amorphous ternary oxide containing indium and gallium in a mole ratio of 2 to 1, In atom (bonded to 5 O at 2.07 to 2.32 Å), pristine structure from quench run 5
functional: DFT-r2SCAN
remark: such values missed their lab check, which had only other elements; a learned potential made the glass
nuclear quadrupole interaction constant C_Q(¹¹⁵In): 143 MHz
EFG asymmetry parameter η: 0.88

amorphous In-Ga-Zn oxide (In:Ga:Zn = 3:1:1), In atom (bonded to 6 O; 3.95 Å from the defect) at an O vacancy holding two H (charge 0; as two H on metals; the missing O was bonded to 1 In and 2 Ga; nearest metals Ga at 2.0 Å, Ga at 2.2 Å, In at 2.7 Å, In at 3.4 Å and In at 3.6 Å)
functional: DFT-r2SCAN
remark: such values missed their lab check, which had only other elements; a learned potential made the glass
nuclear quadrupole interaction constant C_Q(¹¹⁵In): 164 MHz
EFG asymmetry parameter η: 0.85

amorphous ternary oxide containing indium and zinc in a mole ratio of 2 to 1, In atom (with a share of the trapped electrons; neighbours O at 2.12, 2.14, 2.21, 2.21 and 2.38 Å; nearest metal In at 2.81 Å; 4.39 Å from the defect) at interstitial H (charge -1; as a hydroxyl; nearest metals In at 2.4 Å, In at 2.5 Å, In at 2.6 Å, Zn at 2.6 Å and In at 2.9 Å)
functional: HSE06 on r²SCAN geometries
remark: such values missed their lab check, which had only other elements; a learned potential made the glass; the structure isn't a minimum in HSE06; it may ionize in a larger cell; metals trap two of the electrons, and in HSE06 such forms are almost never as stable as charge +1; includes a lasting rearrangement of the glass
nuclear quadrupole interaction constant C_Q(¹¹⁵In): 132 MHz
EFG asymmetry parameter η: 0.20

amorphous 2:1:2 indium-gallium-zinc oxide, In atom (neighbours O at 1.99, 2.02, 2.15 and 2.18 Å; nearest metal Zn at 3.09 Å; 1.69 Å from the defect) at an O vacancy (charge +2; the missing O was bonded to 2 In and 1 Zn; nearest metals In at 1.7 Å, In at 2.4 Å, Zn at 2.8 Å, Ga at 3.1 Å and Zn at 3.5 Å)
functional: LAK on r²SCAN geometries
remark: such values missed their lab check, which had only other elements; a learned potential made the glass
nuclear quadrupole interaction constant C_Q(¹¹⁵In): -441 MHz
EFG asymmetry parameter η: 0.49

amorphous 4:1:1 indium-gallium-zinc oxide, In atom (bonded to 6 O; to 5 O without the defect; 3.29 Å from the defect) at an O vacancy (charge +2; the missing O was bonded to 2 In and 1 Zn; nearest metals Zn at 1.9 Å, In at 1.9 Å, In at 2.3 Å, In at 3.1 Å and In at 3.2 Å)
functional: DFT-r2SCAN
remark: such values missed their lab check, which had only other elements; a learned potential made the glass
nuclear quadrupole interaction constant C_Q(¹¹⁵In): 85 MHz
EFG asymmetry parameter η: 0.72

amorphous 2:1:3 indium-gallium-zinc oxide, In atom (bonded to 5 O and 1 H; to 6 O without the defect; 2.12 Å from the defect) at an O vacancy holding one H (charge -1; as H on metal; the missing O was bonded to 1 In and 3 Zn; nearest metals Zn at 2.0 Å, Zn at 2.2 Å, In at 2.2 Å, Zn at 2.4 Å and Zn at 3.2 Å)
functional: LAK on r²SCAN geometries
remark: such values missed their lab check, which had only other elements; a learned potential made the glass; it may ionize in a larger cell; metals trap two of the electrons, and in HSE06 such forms are almost never as stable as charge +1
nuclear quadrupole interaction constant C_Q(¹¹⁵In): -174 MHz

amorphous ternary oxide containing indium and zinc in a mole ratio of 1 to 3, In atom (bonded to 5 O; 3.97 Å from the defect) at interstitial H (charge -1; as H on metal; nearest metals Zn at 1.6 Å, Zn at 1.7 Å, In at 3.0 Å, Zn at 3.0 Å and In at 3.1 Å)
functional: HSE06 on r²SCAN geometries
remark: such values missed their lab check, which had only other elements; a learned potential made the glass; the structure isn't a minimum in HSE06; usually not the lowest form at this charge
nuclear quadrupole interaction constant C_Q(¹¹⁵In): 109 MHz

amorphous 10:1:1 indium-gallium-zinc oxide, In atom (bonded to 6 O; to 5 O without the defect; 2.84 Å from the defect) at an O vacancy holding two H (charge +2; as one H on metal and a hydroxyl; the missing O was bonded to 2 In and 1 Ga; nearest metals Ga at 1.8 Å, In at 2.0 Å, In at 2.3 Å, In at 3.2 Å and In at 3.5 Å)
functional: DFT-r2SCAN
remark: such values missed their lab check, which had only other elements; a learned potential made the glass
nuclear quadrupole interaction constant C_Q(¹¹⁵In): -197 MHz
EFG asymmetry parameter η: 0.64

amorphous 3:2:1 indium-gallium-zinc oxide, In atom (bonded to 5 O at 2.10 to 2.31 Å), pristine structure from quench run 5
functional: DFT-r2SCAN
remark: such values missed their lab check, which had only other elements; a learned potential made the glass
nuclear quadrupole interaction constant C_Q(¹¹⁵In): -169 MHz
EFG asymmetry parameter η: 0.58

amorphous ternary oxide containing indium and zinc in a mole ratio of 1 to 2, In atom (bonded to 6 O; 2.79 Å from the defect) at interstitial H (charge +1; as a hydroxyl; nearest metals Zn at 2.2 Å, Zn at 2.5 Å, In at 2.6 Å, In at 2.6 Å and In at 2.8 Å)
functional: HSE06 on r²SCAN geometries
remark: such values missed their lab check, which had only other elements; a learned potential made the glass; the sign means little, as η is near 1
nuclear quadrupole interaction constant C_Q(¹¹⁵In): 171 MHz

amorphous ternary oxide containing indium and zinc in a mole ratio of 5 to 1, In atom (bonded to 5 O at 2.05 to 2.23 Å), pristine structure from quench run 5
functional: DFT-r2SCAN
remark: such values missed their lab check, which had only other elements; a learned potential made the glass; the sign means little, as η is near 1
nuclear quadrupole interaction constant C_Q(¹¹⁵In): 257 MHz
EFG asymmetry parameter η: 0.98

amorphous 3:1:2 indium-gallium-zinc oxide, In atom (with a share of the trapped electrons; neighbours O at 2.10, 2.20, 2.33 and 2.42 Å; nearest metal In at 2.78 Å; 1.88 Å from the defect) at an O vacancy (charge 0; the missing O was bonded to 3 In and 1 Ga; nearest metals In at 1.9 Å, In at 2.1 Å, In at 2.3 Å, Ga at 2.9 Å and Zn at 3.3 Å)
functional: LAK on r²SCAN geometries
remark: such values missed their lab check, which had only other elements; a learned potential made the glass
nuclear quadrupole interaction constant C_Q(¹¹⁵In): -374 MHz
EFG asymmetry parameter η: 0.30

amorphous 5:1:3 indium-gallium-zinc oxide, In atom (bonded to 5 O and 1 H; to 6 O without the defect; 2.09 Å from the defect) at an O vacancy holding one H (charge -1; as H on metal; the missing O was bonded to 3 In and 1 Zn; nearest metals In at 2.0 Å, In at 2.0 Å, Zn at 2.3 Å, In at 2.5 Å and In at 3.7 Å)
functional: LAK on r²SCAN geometries
remark: such values missed their lab check, which had only other elements; a learned potential made the glass; it may ionize in a larger cell; metals trap two of the electrons, and in HSE06 such forms are almost never as stable as charge +1
nuclear quadrupole interaction constant C_Q(¹¹⁵In): -133 MHz

amorphous 5:1:6 indium-gallium-zinc oxide, In atom (neighbours O at 2.00, 2.04, 2.06 and 2.18 Å; nearest metal In at 3.30 Å; 2.56 Å from the defect) at interstitial H (charge +1; as a hydroxyl; nearest metals Zn at 2.4 Å, Zn at 2.4 Å, In at 2.6 Å, Ga at 2.7 Å and In at 2.9 Å)
functional: DFT-r2SCAN
remark: such values missed their lab check, which had only other elements; a learned potential made the glass
nuclear quadrupole interaction constant C_Q(¹¹⁵In): 340 MHz
EFG asymmetry parameter η: 0.68

amorphous 1:1:2 indium-gallium-zinc oxide, In atom (bonded to 5 O; to 6 O without the defect; 3.72 Å from the defect) at interstitial H (charge -1; as H on metal; nearest metals Zn at 1.6 Å, In at 1.9 Å, Ga at 2.5 Å, Ga at 3.0 Å and Ga at 3.4 Å)
functional: LAK on r²SCAN geometries
remark: such values missed their lab check, which had only other elements; a learned potential made the glass; usually not the lowest form at this charge; includes a lasting rearrangement of the glass
nuclear quadrupole interaction constant C_Q(¹¹⁵In): -234 MHz

glassy In₂O₃, In atom (bonded to 5 O; to 4 O without the defect; 2.87 Å from the defect) at interstitial H (charge -1; as a hydroxyl; nearest metals In at 2.5 Å, In at 2.7 Å, In at 2.8 Å, In at 2.9 Å and In at 2.9 Å)
functional: DFT-r2SCAN
remark: such values missed their lab check, which had only other elements; a learned potential made the glass; it may ionize in a larger cell; metals trap two of the electrons, and in HSE06 such forms are almost never as stable as charge +1; includes a lasting rearrangement of the glass
nuclear quadrupole interaction constant C_Q(¹¹⁵In): 332 MHz
EFG asymmetry parameter η: 0.32

InGaZnO₄ (amorphous, low density, 5.24 g/cm³), In atom (bonded to 6 O; 3.63 Å from the defect) at an O vacancy holding two H (charge 0; as two H on metals; the missing O was bonded to 1 In, 1 Ga and 1 Zn; nearest metals Ga at 1.7 Å, Zn at 2.0 Å, In at 2.6 Å, Zn at 3.0 Å and In at 3.6 Å)
functional: LAK on r²SCAN geometries
remark: such values missed their lab check, which had only other elements; a learned potential made the glass; includes a lasting rearrangement of the glass
nuclear quadrupole interaction constant C_Q(¹¹⁵In): 191 MHz

amorphous 1:3:2 indium-gallium-zinc oxide, In atom (bonded to 4 O; 3.70 Å from the defect) at an O vacancy holding one H (charge -1; as H on metal; the missing O was bonded to 2 Ga and 1 Zn; nearest metals Ga at 1.5 Å, Ga at 1.7 Å, Zn at 2.3 Å, Ga at 3.2 Å and Ga at 3.3 Å)
functional: LAK on r²SCAN geometries
remark: such values missed their lab check, which had only other elements; a learned potential made the glass; metals trap two of the electrons, and in HSE06 such forms are almost never as stable as charge +1
nuclear quadrupole interaction constant C_Q(¹¹⁵In): -157 MHz

amorphous ternary oxide containing indium and zinc in a mole ratio of 1 to 1, In atom (bonded to 5 O; 3.60 Å from the defect) at interstitial H (charge -1; as H on metal; nearest metals Zn at 1.6 Å, In at 2.0 Å, In at 2.7 Å, Zn at 2.7 Å and Zn at 2.8 Å)
functional: DFT-r2SCAN
remark: such values missed their lab check, which had only other elements; a learned potential made the glass; usually not the lowest form at this charge; includes a lasting rearrangement of the glass
nuclear quadrupole interaction constant C_Q(¹¹⁵In): -213 MHz
EFG asymmetry parameter η: 0.64

amorphous 2:1:1 indium-gallium-zinc oxide, In atom (bonded to 6 O; 2.29 Å from the defect) at an O vacancy (charge +2; the missing O was bonded to 1 In and 2 Ga; nearest metals Ga at 1.7 Å, Ga at 2.2 Å, In at 2.3 Å, Zn at 3.1 Å and In at 3.3 Å)
functional: HSE06 on r²SCAN geometries
remark: such values missed their lab check, which had only other elements; a learned potential made the glass; includes a lasting rearrangement of the glass
nuclear quadrupole interaction constant C_Q(¹¹⁵In): 226 MHz

amorphous 4:2:3 indium-gallium-zinc oxide, In atom (bonded to 5 O; to 6 O without the defect; 2.41 Å from the defect) at an O vacancy (charge 0; the missing O was bonded to 2 In and 2 Zn; nearest metals Zn at 1.8 Å, In at 1.9 Å, Zn at 2.1 Å, In at 2.4 Å and Ga at 3.4 Å)
functional: LAK on r²SCAN geometries
remark: such values missed their lab check, which had only other elements; a learned potential made the glass
nuclear quadrupole interaction constant C_Q(¹¹⁵In): 276 MHz

amorphous 2:3:1 indium-gallium-zinc oxide, In atom (bonded to 6 O at 2.10 to 2.47 Å), pristine structure from quench run 8
functional: DFT-r2SCAN
remark: such values missed their lab check, which had only other elements; a learned potential made the glass
nuclear quadrupole interaction constant C_Q(¹¹⁵In): 226 MHz
EFG asymmetry parameter η: 0.75

amorphous In-Ga-Zn oxide (In:Ga:Zn = 1:2:1), In atom (bonded to 5 O; 3.60 Å from the defect) at an O vacancy holding one H (charge -1; as H on metal; the missing O was bonded to 2 Ga and 1 Zn; nearest metals Ga at 1.4 Å, Ga at 2.1 Å, Zn at 2.6 Å, Ga at 2.9 Å and Ga at 3.1 Å)
functional: HSE06 on r²SCAN geometries
remark: such values missed their lab check, which had only other elements; a learned potential made the glass; it may ionize in a larger cell; metals trap two of the electrons, and in HSE06 such forms are almost never as stable as charge +1
nuclear quadrupole interaction constant C_Q(¹¹⁵In): -100 MHz

amorphous ternary oxide containing indium and gallium in a mole ratio of 1 to 5, In atom (bonded to 5 O; 3.29 Å from the defect) at interstitial H (charge -1; as H on metal; nearest metals Ga at 1.7 Å, Ga at 1.8 Å, Ga at 2.7 Å, Ga at 3.2 Å and Ga at 3.2 Å)
functional: HSE06 on r²SCAN geometries
remark: such values missed their lab check, which had only other elements; a learned potential made the glass; usually not the lowest form at this charge
nuclear quadrupole interaction constant C_Q(¹¹⁵In): -183 MHz